Calculations on Al on Ga's site next to Zn on Ga's site in wurtzite GaN [P63mc] (charge 0, spin 1/2, about C1 symmetry, nucleus: Al with 4 N at 1.86 to 1.91 Å, part of the defect, 3.83 Å from the atom with the most spin) with r²SCAN on HSE06 geometries yield an e²qQ/h of ²⁷Al of -2.65 MHz and an integrated spin magnetization in the atom's Voronoi volume of 0.000 electrons.

Calculations on a Ge vacancy near the interface of HfO2/SiO2 on Si0.75Ge0.25(001) strained to Si (3.1 Å into the Si0.75Ge0.25 from interface 4, the lower (001) face of Si0.75Ge0.25 against SiO2, at a site bonded to 2 Ge + 2 Si) with TASK (remark: one site in one model; shallow levels aren't counted) yield an energetically favoured charge state with EF at the top of the Si0.75Ge0.25 valence band of 0.00 e and a stable defect charge state at EF = EC of Si0.75Ge0.25 of -2 e.